## Sn solute at the (101̄1)[12̄10] symmetrical tilt grain boundary in hcp Ru, substituting for Ru 2.3 Å from the boundary plane, one solute atom per 0.66 nm²
DFT-r2SCAN results
remark: this method missed its lab check
solute segregation energy, referenced to a substitutional site in bulk Ru (negative values favour segregation): -0.22 eV